DFT results

When SrSnS3 [R3m, #160] (at p = 3 GPa) is calculated with GGA-PBE, the dilatation ΔV/V is -5.399 %.
We ran GGA-PBEsol on Ta3Al3C5 [P63/mmc, #194] (at p = 5 GPa) and found that its dilatation ΔV/V is -1.953 %.
We ran GGA-PBEsol on CuCd4As3 [P-6m2, #187] (at p = 1.5 GPa) and found that its dilatation ΔV/V is -2.790 %.
When CdIn2Se4 (cadmium indium selenide) [I-42m, #121] (at p = 1.5 GPa) is calculated with GGA-PBE, the dilatation ΔV/V is -4.981 %.
We ran GGA-PBEsol on Ag3Cu2NiSn2 [R3m, #160] (at p = 4 GPa) and found that its dilatation ΔV/V is -3.153 %.
We ran GGA-PBEsol on D019 Ti3Sn [P63/mmc, #194] (at p = 6 GPa) and found that its dilatation ΔV/V is -4.251 %.
When MnS (manganese sulfide) [P63/mmc, #194] (at p = 10 GPa) is calculated with GGA-PBE, the dilatation ΔV/V is -20.03 %.
When La2AlRuO6 [P4/mmm, #123] (at p = 3 GPa) is calculated with LDA, the dilatation ΔV/V is -1.271 %.
When Sn6PAs3 [R-3m] (at 2 GPa) is calculated with GGA-PBEsol, the dilatation ΔV/V is -3.787 %.
We ran GGA-PBEsol on ordered Ba0.5Sr0.5O [P4/mmm, #123] (at p = 3 GPa) and found that its dilatation ΔV/V is -3.272 %.
When AlNbO4 [P-4m2] (at 10 GPa) is calculated with GGA-PBEsol, the dilatation ΔV/V is -4.558 %.
When KScSn2O6 [P4/mmm] (at 4 GPa) is calculated with GGA-PBEsol, the dilatation ΔV/V is -2.317 %.
We ran LDA on La3ScGe3 [P-6m2, #187] (at p = 3 GPa) and found that its dilatation ΔV/V is -4.410 %.
When PbSc2TiO6 [R32, #155] (at p = 6 GPa) is calculated with r²SCAN, the dilatation ΔV/V is -4.394 %.
When CaSnZnO3 [P4mm, #99] (at p = 2 GPa) is calculated with rev-vdW-DF2, the dilatation ΔV/V is -5.214 %.
When BeSc2P2S [P-6m2, #187] (at p = 6 GPa) is calculated with r²SCAN, the dilatation ΔV/V is -7.405 %.
We ran GGA-PBE on ordered Hf0.5Ti0.5S2 [P-4m2, #115] (at p = 8 GPa) and found that its dilatation ΔV/V is -7.210 %.
When WC-type molybdenum phosphide (at p = 4.5 GPa) is calculated with GGA-PBEsol, the dilatation ΔV/V is -1.849 %.
We ran r²SCAN on HfSnSe4 [P4/mmm, #123] (at p = 4 GPa) and found that its dilatation ΔV/V is -5.335 %.
We ran GGA-PBEsol on CuScO2 (copper scandium oxide) [P-6m2, #187] (at p = 5 GPa) and found that its dilatation ΔV/V is -3.125 %.
When ordered InHf0.5Zr0.5Si [P-3m1, #164] (at p = 2 GPa) is calculated with GGA-PBE, the dilatation ΔV/V is -1.953 %.
When stannite Cu2CdSiTe4 [I-42m] (at 8 GPa) is calculated with GGA-PBEsol, the dilatation ΔV/V is -10.28 %.
When CuIn2 [P-3m1, #164] (at p = 1 GPa) is calculated with GGA-PBEsol, the dilatation ΔV/V is -1.545 %.
We ran GGA-PBE on ScNbO4 (scandium niobate) [P-4m2, #115] (at p = 2 GPa) and found that its dilatation ΔV/V is -1.215 %.
When Cu3VO4 (copper(I) vanadate) [I-42m, #121] (at p = 4 GPa) is calculated with GGA-PBE, the dilatation ΔV/V is -3.103 %.